DFT results

rev-vdW-DF2 run on Ta(NH3)Br/ε-TaN(10-11) (N-terminated surface) finished: sum of net atomic Bader charges over the adsorbate = 0.84 e, adsorption-induced work function shift Δφ for a surface area of 1.12 nm² per adsorbate = -0.60 eV, harmonic ν_max of the adsorbate = 3428 cm-1
r2SCAN meta-GGA run on indium gallium oxide (amorphous, 2 In per 1 Ga), O atom (bonded to 4 In at 2.12 to 2.25 Å), quenched structure 2, no defects (remark: such values missed their lab check; a learned potential made the glass; the sign means little, as η is near 1) finished: ¹⁷O QCC (C_Q) = 1.91 MHz, EFG asymmetry parameter η = 0.98